Calculated properties

Calculations on InCuBe2Te4 (I-42m, No. 121) with DFT-r2SCAN yield a hole eff. mass (directional harmonic avg.) of 0.265 m₀, a shear modulus (VRH average) of 29.16 GPa, a polycrystalline Young's modulus (Hill) of 74.19 GPa, a c11 of 80.61 GPa and a c12 of 40.49 GPa.
With DFT-PBEsol, we obtain for BaAl2Hf2O8 (P-3) a hole eff. mass (directional harmonic avg.) of 4.609 m₀, a shear modulus (VRH average) of 24.08 GPa, a polycrystalline Young's modulus (Hill) of 65.08 GPa, a c11 of 116.7 GPa and a c12 of 59.48 GPa.
Calculations on C6H9BrN2Se2 (C2/c, No. 15) with rVV10 (remark: doubtful) yield a hole eff. mass (directional harmonic avg.) of 2.799 m₀.
Calculations on ZnNaCsS2 (C2/c, No. 15) (ε_[100] = -1.5%, uniaxial) with DFT-PBEsol yield a hole eff. mass (directional harmonic avg.) of 0.777 m₀, a ΔE vs. the undeformed cell of 0.292 meV per atom and a uniaxial stress σ (positive in tension) of -0.202 GPa.
With TPSS, we obtain for CaMgPH (R-3m) (+2% biaxial strain in the (0001) plane, other dimensions held) a hole eff. mass (directional harmonic avg.) of 0.473 m₀, a ΔE vs. the undeformed cell of 6.014 meV per atom and a mean biaxial stress (tension positive) of 2.647 GPa.
Calculations on ilmenite-type MgGeO3 (ε_[0001] = -0.5%, uniaxial) with DFT-PBEsol yield a hole eff. mass (directional harmonic avg.) of 2.030 m₀, a ΔE vs. the undeformed cell of 0.251 meV per atom and a uniaxial stress σ (positive in tension) of -1.320 GPa.
With DFT-PBEsol, we obtain for GaAlO3 (C2/c, No. 15) a hole eff. mass (directional harmonic avg.) of 1.996 m₀.
Calculations on GaCo2Nb2As (I-42d, No. 122) (same cell size and shape as Nb2Co2GaSb) with DFT-r2SCAN yield a hole eff. mass (directional harmonic avg.) of 0.475 m₀.
Calculations on CO2 (R-3c) with rVV10 (remark: doubtful) yield a hole eff. mass (directional harmonic avg.) of 4.527 m₀.
With MVS, we obtain for ScCaRaPO6 (F-43m, No. 216) (same cell size and shape as RaCaScSbO6) (remark: doubtful) a hole eff. mass (directional harmonic avg.) of 1.589 m₀.
With DFT-PBEsol, we obtain for Zn3Cd3Se5Te (P3m1, No. 156) ((0001) plane strained biaxially by +0.8%) (remark: doubtful: two programs disagree under PBEsol) a hole eff. mass (directional harmonic avg.) of 0.317 m₀.
Calculations on BaGeV2O8 (P-3m1, No. 164) with DFT-r2SCAN (remark: doubtful) yield a hole eff. mass (directional harmonic avg.) of 1.975 m₀.
With DFT-r2SCAN, we obtain for AlAu2BSe4 (I-4, No. 82) (same cell size and shape as Ag2AlBSe4) a hole eff. mass (directional harmonic avg.) of 0.688 m₀.
With r2SCAN+D3(BJ), we obtain for SeO2 (P212121, No. 19) (under 2 GPa pressure) (remark: doubtful) a hole eff. mass (directional harmonic avg.) of 4.210 m₀.
With DFT-PBEsol, we obtain for cubic CaSiO3 perovskite (Pm-3m) a hole eff. mass (directional harmonic avg.) of 0.862 m₀.
Calculations on Zn6HgSe7 (R3m, No. 160) with DFT-r2SCAN yield a hole eff. mass (directional harmonic avg.) of 0.368 m₀, a shear modulus (VRH average) of 26.46 GPa, a polycrystalline Young's modulus (Hill) of 69.54 GPa, a c11 of 102.3 GPa and a c12 of 42.98 GPa.
Calculations on La2BaO4 (Cmcm, No. 63) (ε_[100] = -0.75%, uniaxial) with vdW-DF2 yield a hole eff. mass (directional harmonic avg.) of 1.849 m₀.
Calculations on Bi4Sc2Ba3 (C2/m, No. 12) ((100) plane strained biaxially by +0.75%) with DFT-r2SCAN yield a hole eff. mass (directional harmonic avg.) of 0.549 m₀, a ΔE vs. the undeformed cell of 0.445 meV per atom and a mean biaxial stress (tension positive) of 0.325 GPa.
With DFT-r2SCAN, we obtain for Y2CsH7 (Cmmm, No. 65) (remark: doubtful) a hole eff. mass (directional harmonic avg.) of 1.286 m₀.
Calculations on BiLuC3N6 (R3, No. 146) ((0001) plane strained biaxially by -1%) with DFT-r2SCAN (remark: doubtful) yield a hole eff. mass (directional harmonic avg.) of 1.941 m₀.
Calculations on CdF2 (Pnma, No. 62) (under biaxial strain of +3% in the (010) plane, other dimensions fixed) with BEEF-vdW (remark: doubtful) yield a hole eff. mass (directional harmonic avg.) of 7.646 m₀.
With HSE06+D3, we obtain for C7H8N4Te (P21) (at 3 GPa) (remark: doubtful) a hole eff. mass (directional harmonic avg.) of 1.661 m₀.
Calculations on C10H6Te2 (P-1, No. 2) with r2SCAN+rVV10+SOC yield a hole eff. mass (directional harmonic avg.) of 2.238 m₀.
Calculations on ordered AlP0.625As0.375 (Pm, No. 6) with DFT-r2SCAN yield a hole eff. mass (directional harmonic avg.) of 0.346 m₀ and an energy per atom referenced to the Amm2-ordered phase with 38% unlike pairs of -0.260 meV per atom.